Q: What does HSE06 give for Y2TeSe2 [C2/m]?
A: The volume per atom is 30.9 Å^3/atom.

Task: estimate the r2SCAN+D3(BJ)-ATM result for a (11-20) slab of KNaPH [P3m1] (14.9 Å slab).
Answer: ionization energy 2.86 eV

Q: What does r2SCAN+D3(BJ) give for O_i^0 in Zn6S3Se2Te [P3m1] (36-atom simulation cell, with respect to the elemental phases)?
A: The E_form is -0.11 eV.

Task: estimate the PBEsol result for MoFe2Al [Fm-3m] (remark: not the ground state).
Answer: formation enthalpy -0.21 eV atom⁻¹

Task: estimate the HSE12s result for a neutral Cu interstitial in SrPtH4 [Immm] (36-atom cell).
Answer: computed largest spacing between adjacent energy levels near the Fermi level 1.877 eV and computed E_LUMO − E_HOMO 0.000 eV

Q: What does SevenNet-0 (machine-learned potential) give for Au substituting for Ni in Pt3Ni2CuAl6 [P2/m] (1 in 4) (remark: doubtful: it relaxed to a cell whose proportions differ from the given one's by over 8%)?
A: The ΔE_sub is 0.59 eV.

Q: What does PET-MAD-S 1.6 (machine-learned potential) give for Pb_Mg in MgAl2O4 spinel [Fd-3m] (substituted fraction x = 1/8)?
A: The ΔE_sub is 6.45 eV.

Q: What does HSE06 give for Ru substituting for Ir (13-fold site) in Ti2Ir6B [P4/mmm] (1 in 24) (remark: doubtful: it includes the strain energy of another functional's geometry)?
A: The ΔE_sub is 0.15 eV.